Q: What does RPBE on rescaled r2SCAN geometries give for a free-standing 0.76 nm thick (100) film of Rh (Fm-3m) (4 atomic layers, with 6.9 O atoms/nm² adsorbed in an ordered layer on the top face, 300 K, current along [011]) (remark: not checked against measurements; for the clean film: functionals differ widely on its moments)?
A: The fraction of the adsorbate-free film's ballistic conductance along the same lattice direction is 0.644.